Simulation summary

* the gas-phase dissociation NiCl2⁺ → NiCl⁺ + Cl: ωB97M-V//ωB97X-D3(BJ) (remark: not checked against measurements; a ground state's spin is unsure; spin-contaminated) D(0 K) 1.57 eV
* the gas-phase dissociation InH2(NMe3)⁺ → InH(NMe3) + H⁺: ωB97M-V//ωB97X-D3(BJ) (remark: not checked against measurements) D(0 K) 9.76 eV
* gas-phase dissociation WO2(OH)(OtBu)⁺ → WO2(OH)⁺ + OtBu: ωB97M-V//ωB97X-D3(BJ) (remark: not checked against measurements) D(0 K) 4.09 eV
* gas-phase dissociation SnMe3(SiH3)⁺ → SnMe2(SiH3) + CH3⁺: ωB97M-V//ωB97X-D3(BJ) (remark: not checked against measurements) D(0 K) 4.28 eV
* Cl⁻ formation from gas-phase TeCl<sub>2</sub>⁻ by neutral loss of TeCl: ωB97M-V//ωB97X-D3(BJ) (remark: not checked against measurements) D(0 K) 1.60 eV
* reaction MoH(CO)<sub>2</sub>⁺(g) → MoH(CO)(g) + CO⁺(g): ωB97M-V//ωB97X-D3(BJ) (remark: not checked against measurements; a ground state's spin is unsure) D(0 K) 8.45 eV
* gas-phase dissociation SnMe3(CH2Ph)⁺ → SnMe2(CH2Ph) + CH3⁺: ωB97M-V//ωB97X-D3(BJ) (remark: not checked against measurements) D(0 K) 5.23 eV
* the gas-phase dissociation RhCp(N2)⁻ → Rh(N2)⁻ + Cp: ωB97M-V//ωB97X-D3(BJ) (remark: not checked against measurements) D(0 K) 3.56 eV
* gas-phase dissociation Al(iPr)Cl⁺ → AlCl + iPr⁺: ωB97M-V//ωB97X-D3(BJ) (remark: not checked against measurements) D(0 K) 1.49 eV
* gas-phase dissociation GaEtCl2⁻ → GaCl2⁻ + C2H5: ωB97M-V//ωB97X-D3(BJ) (remark: not checked against measurements) D(0 K) 1.06 eV
* dissociation of Ge(SH)<sub>3</sub>⁺ into Ge(SH)<sub>2</sub>⁺ and SH in the gas phase: ωB97M-V//ωB97X-D3(BJ) (remark: not checked against measurements) D(0 K) 3.25 eV
* cleavage of free CoF<sub>2</sub>(NH<sub>2</sub>)⁺ into CoF(NH<sub>2</sub>) and F with the charge retained on the F fragment: ωB97M-V//ωB97X-D3(BJ) (remark: not checked against measurements; a ground state's spin is unsure) D(0 K) 10.64 eV
* gas-phase dissociation Co(allyl)(CO)3⁻ (rearranged) → Co(CO)3⁻ + allyl: ωB97M-V//ωB97X-D3(BJ) (remark: not checked against measurements; far from the other functionals; the double hybrid and the other functionals disagree) D(0 K) 1.49 eV
* dissociation of FeI(CO)⁺ into FeI⁺ and CO in the gas phase: ωB97M-V//ωB97X-D3(BJ) (remark: not checked against measurements) D(0 K) 1.20 eV
* the gas-phase dissociation OsBr⁺ → Os⁺ + Br: ωB97M-V//ωB97X-D3(BJ) (remark: not checked against measurements; includes a large, rough spin-orbit shift) D(0 K) 2.96 eV
* the gas-phase dissociation GeHI⁻ → GeH⁻ + I: ωB97M-V//ωB97X-D3(BJ) (remark: not checked against measurements) D(0 K) 3.16 eV
* gas-phase dissociation SnH3(NHMe)⁻ → SnH2(NHMe) + H⁻: ωB97M-V//ωB97X-D3(BJ) (remark: not checked against measurements; the ion is at best metastable) D(0 K) 1.97 eV
* F⁻ formation from gas-phase ReF<sub>2</sub>⁻ by neutral loss of ReF: ωB97M-V//ωB97X-D3(BJ) (remark: not checked against measurements; a ground state's spin is unsure) D(0 K) 3.88 eV
* gas-phase dissociation SnF4(C2H4)⁻ → SnF3(C2H4)⁻ (as loosely held pieces) + F: ωB97M-V//ωB97X-D3(BJ) (remark: not checked against measurements) D(0 K) 2.66 eV
* the gas-phase dissociation NiOCl⁻ → NiO + Cl⁻: ωB97M-V//ωB97X-D3(BJ) (remark: not checked against measurements) D(0 K) 3.33 eV
* the gas-phase dissociation CH3OO⁻ → O2 + CH3⁻, parent molecule: methylperoxyl radical: ωB97M-V//ωB97X-D3(BJ) (remark: not checked against measurements) D(0 K) 2.33 eV
* gas-phase dissociation Sn(tBu)(NMe2)⁺ → Sn(tBu)⁺ + NMe2: ωB97M-V//ωB97X-D3(BJ) (remark: not checked against measurements) D(0 K) 2.10 eV
* gas-phase dissociation AlMe(iPr)⁺ → Al(iPr) + CH3⁺: ωB97M-V//ωB97X-D3(BJ) (remark: not checked against measurements) D(0 K) 5.64 eV
* gas-phase dissociation VO(OMe)2⁺ → V(OMe)2 + O⁺: ωB97M-V//ωB97X-D3(BJ) (remark: not checked against measurements; unsure, as CCSD(T) disagrees) D(0 K) 11.25 eV